Computed values

Within HSE06 hybrid DFT, Sr4MoAlO8 (space group Cmmm) (remark: doubtful: differences from other cells or methods may come from unequal k-meshes, smearings or other settings) is found to have a largest single-site spin moment (m_max) of 0.585 μB.
Within HSE06 hybrid DFT, a 2D slab of RhMnSe₄ (space group P2/m) (1 layer) is found to have a largest single-site spin moment (m_max) of 3.602 μB.
the Mn₃ReO₆(010) surface (space group P2₁/c) (10.5 Å film) was studied in r2SCAN meta-GGA (remark: not the ground state; doubtful: the result may have an error that comes from the set-up or the analysis), where its largest single-site spin moment (m_max) equals 4.173 μB.
the Ti₂VO₄(100) surface (space group Fdd2) (7.1 Å film) was studied in r2SCAN meta-GGA (remark: doubtful), where its largest single-site spin moment (m_max) equals 2.117 μB.